DFT results

Q: What does DFT (r2SCAN) give for a neutral V_Sn center (3-fold site) in PbSn₂ZnS₄ (Cm, #8) (32-atom cell, from the pure elements)?
A: The energy of formation is 1.68 eV.

Q: What does DFT (PBEsol) give for a neutral N-on-S antisite in PbC2N2S2 (C2/c) (28-atom cell, from the pure elements)?
A: The energy of formation is 1.91 eV.

Task: estimate the DFT (r2SCAN) result for a neutral V_Br center (4-fold site) in RaSrBr₄ (R-3m, #166) (24-atom cell, from the pure elements).
Answer: energy of formation 4.42 eV

Task: estimate the DFT (LDA) result for a neutral Ti_Ta center in TiTaSi (P31m, #157) (27-atom cell, from the pure elements) (remark: doubtful: it includes the strain energy of another functional's geometry).
Answer: energy of formation -0.40 eV

Q: What does hybrid DFT (HSE06) give for a neutral V_N center (next to 6 Ta) in Ta₂NbN₃ (P6₃/mmc, #194) (48-atom cell, from the pure elements) (remark: doubtful: it includes the strain energy of another functional's geometry)?
A: The energy of formation is 3.38 eV.

Q: What does MS-B86bl give for a neutral Te_Sn center in HfSnSe₂Te₂ (P-3m1, #164) (24-atom cell, from the pure elements) (remark: doubtful: it includes the strain energy of another functional's geometry)?
A: The energy of formation is 1.12 eV.

Q: What does DFT (r2SCAN) give for a neutral V_Cu center (site 3 of 5) in AgCu₈Sn₃ (C2, #5) (48-atom cell, from the pure elements)?
A: The energy of formation is 0.21 eV.

Task: estimate the hybrid DFT (HSE06) result for a neutral V_O center (next to 1 Fe) in Ba₃FeBi₂O₉ (P-3m1, #164) (30-atom cell, from the pure elements) (remark: doubtful: it includes the strain energy of another functional's geometry).
Answer: energy of formation 1.42 eV